DFT results

formula, symmetry, case, functional, result
Mg2WRh3, "P4/mmm, No. 123", "Sn-for-Mg substitution (Sn_{Mg}), 1 in 8", vdW-DF3-opt1, density of states within about 0.4 eV of the Fermi level 0.573 states/eV per atom
Rh8LiSn15, "Imm2, No. 44", -, DFT-r2SCAN, density of states within about 0.4 eV of the Fermi level 0.390 states/eV per atom
Ti2ZrMoSe8, "C2/m, No. 12", -, DFT (LDA), density of states within about 0.4 eV of the Fermi level 0.560 states/eV per atom; largest spin moment on one atom 0.000 μB
ordered Hf0.875Ti0.125C, "P4/mmm, No. 123", "P-for-C substitution (P_{C}) (site 1 of 4), 1 in 16", DFT-r2SCAN, density of states within about 0.4 eV of the Fermi level 0.139 states/eV per atom
Sr6NbO8, "Fm-3m, No. 225", "neutral O vacancy (V_{O}) (5-fold site), 30-atom cell", LAK, density of states within about 0.4 eV of the Fermi level 0.437 states/eV per atom
MgCoNi2C, "P4/mmm, No. 123", "neutral Co on the Ni site (Co_{Ni}), 30-atom cell", DFT-PBEsol, density of states within about 0.4 eV of the Fermi level 0.662 states/eV per atom
NbMo3S3Se5, "Cm, No. 8", "Te-for-Se substitution (Te_{Se}) (site 3 of 5), 1 in 10", rev-vdW-DF2, density of states within about 0.4 eV of the Fermi level 0.348 states/eV per atom
Ca4Ag3Bi, "R-3m, No. 166", -, vdW-DF-cx, density of states within about 0.4 eV of the Fermi level 0.528 states/eV per atom